Computed values

PBE predicts that a neutral Cu interstitial in monoclinic SnSi<sub>5</sub>Ge<sub>5</sub>C [Pm] (24-atom cell, from the pure elements) (remark: doubtful: it includes the strain energy of another functional's geometry) has a formation enthalpy of 0.46 eV.

PET-OMAD-S (machine-learned potential) gives the (10-10) surface of Pb2SSe [R-3m] (6.1 Å film) an E<sub>surf</sub> of 0.45 J m-2.

rev-vdW-DF2 gives a 2D slab of hexagonal GeC [P6<sub>3</sub>/mmc] (5 layers) an IP of 5.12 eV.

PET-OMat-S (machine-learned potential) predicts that the rhombohedral GaBAs<sub>2</sub> (11-20) surface [R3m] (3.7 Å film) has an E<sub>surf</sub> of 0.36 J m-2.

rigid-ion Morse (force field) gives orthorhombic Zn<sub>2</sub>SiO<sub>4</sub> [Pbam] an incompressibility of 202 GPa.

HSE06@PBE predicts that a thin (0001)-oriented layer of strontium cadmium phosphide SrCd<sub>2</sub>P<sub>2</sub> (about 15 Å thick (on the ordered crystal's own axes), with Mg for the outermost Cd) has an IP of 4.24 eV.

PET-OMat-S+D3(BJ) (machine-learned potential) predicts that substitutional Bi on the Se site (next to 3 Mo) in trigonal MoWS<sub>3</sub>Se [P3m1] (1 in 6) has a ΔE<sub>sub</sub> of 1.63 eV.

PBEsol predicts that the monoclinic tantalum antimonide TaSb<sub>2</sub> (001) surface [C2/m] (21.4 Å film) has an E<sub>surf</sub> of 1.82 J m-2.

r2SCAN gives a neutral As vacancy (site 6 of 6) in InGaAs2 [P1] (24-atom cell, from the pure elements) a formation enthalpy of 2.37 eV.

PBE predicts that the zinc blende GaBi (110) surface (17.9 Å film) (remark: doubtful) has a density of electronic states g(E) within roughly 0.2 eV on either side of the Fermi level of 0.055 states/eV per atom.

MACE-MPA-0 (machine-learned potential) gives tetragonal Zn<sub>2</sub>SO [P4/mmm] an elastic stiffness constant C<sub>44</sub> of 45.82 GPa, a ν<sub>VRH</sub> of 0.279, a speed of sound (longitudinal, polycrystalline) of 5.371 km/s, a polycrystalline shear wave velocity of 2.972 km/s and a Debye temperature from elastic wave velocities of 417.3 K.

r2SCAN predicts that Sc8InGaAl2N12 [P-1, #2] has a volume of 10.8 Å³/atom.

SevenNet-l3i5 (machine-learned potential) predicts that the tetragonal intermetallic RuNi (110) surface [P4/mmm] (9.2 Å film) has an E<sub>surf</sub> of 2.24 J m-2.

rev-vdW-DF2 predicts that orthorhombic Al<sub>2</sub>In<sub>2</sub>Sb<sub>3</sub>N [Cmm2] has a volume of 26.8 Å³/atom.

vdW-DF2 gives the rhombohedral ordered AlP<sub>0.4</sub>As<sub>0.6</sub> (11-20) surface [R3m] (6.0 Å film) an IP of 5.44 eV.

PET-OMAD-S+D3(BJ) (machine-learned potential) predicts that neutral antisite S on the Se sublattice (site 1 of 2) in trigonal Hg<sub>6</sub>S<sub>3</sub>Se<sub>2</sub>Te [P3m1] (36-atom cell, from the pure elements) has a formation enthalpy of -0.21 eV.

LDA (VWN) predicts that hexagonal intermetallic ZrNb<sub>2</sub> [P-6m2] has a density of electronic states g(E) within roughly 0.4 eV on either side of the Fermi level of 1.275 states/eV per atom.

RPBE predicts that the (11-20) surface of CoPdNi [P3m1] (5.2 Å film) has a magnetic moment of 0.98 Bohr magnetons per atom.

PET-OMAD-S (machine-learned potential) predicts that orthorhombic intermetallic Ti<sub>4</sub>TaNbRu<sub>6</sub> [Amm2] has an incompressibility of 221 GPa.

PBE predicts that substitutional S on the N site in hexagonal Sc<sub>3</sub>NTe<sub>3</sub> [P-62m] (1 in 4) (remark: doubtful: it includes the strain energy of another functional's geometry) has a ΔE<sub>sub</sub> of 0.54 eV.

PBEsol predicts that the orthorhombic barium copper fluoride BaCuF<sub>4</sub> (010) surface [Cmc2<sub>1</sub>] (14.3 Å film) has an average nearest-neighbor distance of 2.082 Å, a slab thickness between the outermost nuclei of 12.64 Å and a shortest interatomic contact of 1.907 Å.

PBE+D3(BJ) gives a sheet of BiSb3Se2Te4 [Cm] (1 layer) an electron affinity of 4.28 eV.

PBE gives orthorhombic intermetallic TiMoCu<sub>2</sub> [Pmn2<sub>1</sub>] a volume of 14.0 Å³/atom.

SevenNet-0 (machine-learned potential) predicts that a neutral vacancy on the Ga sublattice (site 2 of 4) in triclinic gallium aluminum arsenide Ga<sub>2</sub>AlAs<sub>3</sub> [P1] (24-atom cell, from the pure elements) has a formation enthalpy of 2.17 eV.

PBE predicts that the monoclinic indium scandium oxide InScO<sub>3</sub> (001) surface [C2/m] (19.9 Å film) has an electron affinity of 3.80 eV.

EAM (force field) predicts that tetragonal intermetallic CoAgCu<sub>2</sub> [P4/mmm] (remark: without LO-TO splitting) has a highest Γ-point phonon frequency of 255 cm⁻¹.

SevenNet-0 (machine-learned potential) gives monoclinic Hf<sub>4</sub>CN<sub>3</sub> [C2/m] a heat of formation of -1.64 eV/atom.

PBE predicts that the (111) surface of Co3Cu [Pm-3m] (8.2 Å film) has a largest local magnetic moment (spin contribution) of 1.776 μ_B.

PBE predicts that trigonal intermetallic RhPt<sub>2</sub> [P-3m1] (under +1.5% of biaxial strain in the (0001) plane ({111} on the underlying cubic axes)) has an a of 2.819 Å and a c-axis length of 6.695 Å.

GFN1-xTB (tight binding) gives monoclinic ordered W<sub>0.5</sub>Mo<sub>0.5</sub>Se<sub>2</sub> [Cm] (remark: doubtful: it relaxed to a cell whose proportions differ from the given one's by over 8%) a volume of 19.2 Å³/atom.

PET-OMAD-S (machine-learned potential) predicts that CsK3Na4Se4 [P-43m] has a volume of 33.4 Å³/atom.

PBEsol predicts that trigonal gallium aluminum nitride Ga<sub>2</sub>AlN<sub>3</sub> [P3m1] has an a of 3.159 Å and a c-axis length of 15.39 Å.